First-principles data

Formula; Case; Functional; Remark; Result
2×1-reconstructed Si(001) with rebonded SB steps, otherwise H-terminated; reaction Si4H10(g) → Si2H5* + Si2H5* (dissociative adsorption) at two neighbouring rebonded atoms at a step's foot (bare Si and bare Si), periodic surface cell, 4.73 nm²; RPBE//r2SCAN+rVV10; not checked against measurements; "reactant adsorption energy (negative if bound) 0.20 eV; reaction energy from separated reactants to product -1.61 eV"
α-cristobalite SiO2(101) with 4.9 Si-H per nm²; etch step (*O)3SiH + HCl(g) → (*O)3SiCl + H2(g) (HCl replacing H), supercell cross-section 1.63 nm²; RPBE//r2SCAN+rVV10; not checked against measurements; "E_ads of the reactant (negative if bound) 0.07 eV; ΔE_rxn with reactants and products at infinite separation -0.70 eV; energy of the adsorbed products relative to the separated reactants -0.65 eV; E_des of the gaseous product -0.05 eV"